Simulation summary

triclinic Mg₇MnScGa₈Al₇O₃₂ in No. 1 | r2SCAN | shear elastic modulus: 110 GPa | tensile modulus: 279 GPa
orthorhombic Cs₁₂Ag₅BiCuV₅Te₂₀Se₄ in No. 22 | r2SCAN+rVV10 | magnetic moment per atom: 0.0 Bohr magnetons per atom
monoclinic SrTiSiO₅ in No. 14 | HSE06 | formation energy: -3.2 eV atom⁻¹
orthorhombic B₄O₃N₂ in No. 63 | r2SCAN+rVV10 (remark: no self-trapped carrier was found) | EST (hole): 0.00 eV
orthorhombic Mg₃(SO₄)₂(SeO₄) in No. 63 | HSE06 | calculated energy gap: 6.2 eV
NaBeAlTe3 in Cc, (010) surface | r2SCAN+rVV10 | γ_surf: 0.4 J/m²
MgCdTe2 in P-4m2, (112) surface | r2SCAN | IP: 5.8 eV
trigonal Ti₆NiSb₆ in No. 157, NSP calculation | r2SCAN | formation energy: -0.6 eV atom⁻¹
trigonal Ni₂GeTc₂TeO₁₄ in No. 163 | r2SCAN+U+rVV10 | bulk modulus K: 63 GPa
Hf4AuH4 in P-4m2, no spin | r2SCAN | formation energy: -0.5 eV atom⁻¹
SiN in Pnnm, neutral Si vacancy, Si-rich | r2SCAN | ΔEf: 7.4 eV
TaW in Fd-3m | r2SCAN | formation energy: -0.1 eV atom⁻¹
(0001)-oriented trigonal Hf₅Ta₂C₆O₂ surface in No. 164 | PBEsol | work function Φ: 5.3 eV
tetragonal BaAl₂C₂ in No. 140 | r2SCAN | formation energy: 0.0 eV atom⁻¹
Nb4WCN4 in C2 | r2SCAN | calculated energy gap: 0.0 eV
(11-1)-oriented monoclinic Rb₃AlO₃ surface in No. 12 | r2SCAN | γ_surf: 0.3 J/m²
triclinic Rb₂CaZn₂Si₂H₁₀ in No. 2 | r2SCAN | r2SCAN high-frequency relative permittivity: 3.40
B27 YCu | r2SCAN | average vacancy-set energy: 1.60 eV
trigonal SrGe₄O₉ in No. 150 | r2SCAN | bulk modulus K: 100 GPa
orthorhombic Ra₃GaN₃ in No. 62, neutral V_{N} | r2SCAN (remark: unsure) | total magnetic moment change ΔM upon vacancy formation: 0.00 μB
orthorhombic Cu₃Al₂ in No. 63 | r2SCAN | mass density: 6.48 g/cc | energy above the lowest-energy combination of other phases: 3 meV/atom | cohesion energy: 4.01 eV atom⁻¹ | total DOS at the Fermi energy: 0.21 per eV per atom; vs lab value: Cu3Al2 (δ): density 6.25 g/cm³
triclinic BaTeO₂F₄ in No. 1 | r2SCAN | magnetic moment per atom: 0.0 Bohr magnetons per atom
Sr3Ca3CuNi4O15 in C2 | r2SCAN | formation energy: -2.0 eV atom⁻¹
Ga4Sb3S4 in P312 | r2SCAN+D4 | formation energy: -0.5 eV atom⁻¹